DFT results

PBEsol+SOC predicts that ZrNbC [P3m1, #156] (superlattice period 1 + 1) has a density of states N(E) averaged over approximately E_F ± 0.4 eV of 0.811 states/eV per atom.

r²SCAN predicts that LaYTa2O8 [P2, #3] (superlattice period 1 + 1) has a conduction-band effective mass of 1.71 m_0.

HSE12s predicts that YNi2Ge2 [P4/nmm, #129] has a volume per atom of 15.7 Å³ per atom.

PBEsol predicts that ZrHfCrSe [Amm2, #38] (superlattice period 1 + 1) has a volume per atom of 17.2 Å³ per atom.